Computed values

Crystal  Space group  System  Method  Remark  Result
1T-PtS2 monolayer, free-standing, with adjacent upper-face and lower-face S vacancies at minimum separation and one Nb atom  -  TS for passing through the sheet  r²SCAN+rVV10  -  sheet distortion energy (E_dist) 3.72 eV
P adatom on Ag(100)  -  -  r²SCAN+rVV10  this method missed its lab check on barriers  adatom migration barrier for hopping in the most favorable direction 1.044 eV
tantalum phosphide  I4_1md, tetragonal  free-standing 2.85 nm thick (001) film, asymmetrically terminated, 20 atomic layers with Ta topmost, temperature 300 K, transport axis: in-plane <100> with the larger conductance, atomic-sphere-projected  r2SCAN meta-GGA  magnetic here, unlike the bulk, perhaps spuriously; functionals differ widely on its moments  fraction of the ballistic conductance carried by layer 7 from the top (Ta) 4.3 %; fraction of the ballistic conductance carried by layer 8 from the top (P) 0.5 %; fraction of the ballistic conductance carried by layer 9 from the top (Ta) 3.2 %; fraction of the ballistic conductance carried by layer 10 from the top (P) 0.4 %; fraction of the ballistic conductance carried by layer 11 from the top (Ta) 3.2 %; fraction of the ballistic conductance carried by layer 12 from the top (P) 0.4 %
amorphous In-Ga-Zn oxide (In:Ga:Zn = 2:1:2)  -  O atom (bonded to 2 In, 1 Ga and 1 Zn; 3.31 Å from the defect) at an O vacancy (charge +2; the missing O was bonded to 2 In, 1 Ga and 1 Zn; nearest metals Ga at 1.6 Å, Zn at 2.1 Å, In at 2.6 Å, In at 2.8 Å and Zn at 3.4 Å)  r2SCAN meta-GGA  not checked against measurements; a learned potential made the glass; without the cell's charged background, about 0.2 eV higher per unit of positive charge; with the core hole its sign may differ  initial-state chemical shift of the O 1s binding energy from its mean in the defect-free film -0.27 eV; change in the atom's initial-state O 1s binding energy on introducing the defect 0.08 eV
silicon carbide  P6_3mc, hexagonal  recoiling C atom, 4H structure, 0 K, supercell of 192 atoms, struck atom 4-fold coordinated by Si on one of the symmetry-distinct sites, initial kinetic energy 97.2 eV, directed ≈3° from [000-1] and 3° from the line to a bonded atom, aimed 0.1 Å wide of the Si atom 1.9 Å down the path, one simulation  r²SCAN molecular dynamics  -  potential energy relative to the perfect crystal at 23.81 fs 32.05 eV; potential energy relative to the perfect crystal at 36.34 fs 58.17 eV; potential energy relative to the perfect crystal at 54.68 fs 64.94 eV; potential energy relative to the perfect crystal at 80.24 fs 58.95 eV; potential energy relative to the perfect crystal at 121.09 fs 51.57 eV; potential energy relative to the perfect crystal at 181.48 fs 50.52 eV
clean β2(2×4)-reconstructed InAs(001)  -  reaction PH3(g) → PH2* + H* (dissociative adsorption; PH2 goes to the In atom and H to the As atom) at a threefold atom at the trench's edge and the dimer atom that it bears (bare In and bare As), 2.96 nm² surface cell  transition-state theory on RPBE//r²SCAN+rVV10  r2SCAN+rVV10 missed its lab check on barriers  log10 of the rate in s⁻¹ per unoccupied site for gas-phase reactant at 1 Torr crossing the barrier at 400 °C -4.9; log10 of the rate in s⁻¹ per unoccupied site for gas-phase reactant at 1 Torr crossing the barrier at 550 °C -3.4; log10 of the rate in s⁻¹ per unoccupied site for gas-phase reactant at 1 Torr crossing the barrier at 700 °C -2.4
transition state of the gas-phase protolysis Mo(N(CH3)2)4 + N2H4 → Mo(N(CH3)2)3(NH2NH) + HN(CH3)2  -  on the singlet potential energy surface  ωB97X-D3(BJ)  -  imaginary-mode wavenumber (magnitude) 1216 cm^-1; overall charge on the first reactant's atoms by Hirshfeld (stockholder) partitioning 0.11 e
amorphous oxide with a metal composition of In:Ga:Zn = 1:2:1  -  H atom (of a hydroxyl; nearest O at 0.972 and 2.21 Å; its O has In at 2.15 Å (which has 6 O), In at 2.36 Å (6 O), In at 2.47 Å (6 O)) at interstitial H (charge -1; as a hydroxyl; nearest metals In at 2.7 Å, In at 2.9 Å, Ga at 3.1 Å, Ga at 3.2 Å and In at 3.2 Å)  LAK on r²SCAN geometries  such values missed their lab check, which had only other elements; a learned potential made the glass; metals trap two of the electrons, and in HSE06 such forms are almost never as stable as charge +1; includes a lasting rearrangement of the glass  ²H quadrupolar coupling constant (C_Q) 0.279 MHz; η (EFG) 0.00